Calculations on the reaction AlH* → Al* + H* on the Al/Rh-terminated RhAl(110) surface with r2SCAN+rVV10//rev-vdW-DF2 (remark: this method puts whole depositions too far uphill) yield a reaction energy with each species adsorbed separately of -0.04 eV.